Compound, Case, Method, Remark, Isotropic ⁶⁹Ga hyperfine coupling a [MHz], Axial ⁶⁹Ga hyperfine coupling b (A∥ = a + 2b) [MHz]
wurtzite gallium(III) nitride, "Pt atom occupying a Ga lattice site (Pt_Ga), charge -1, spin 1, about C3v symmetry, nucleus: Ga with 4 N at 1.93 to 1.95 Å, 6.38 Å from the atom with the most spin, mean of 6 alike", r2SCAN on HSE06 geometries, the isotropic part lacks core polarization; in a test radical the isotropic part was over 25% off the all-electron value, 4.12, 0.31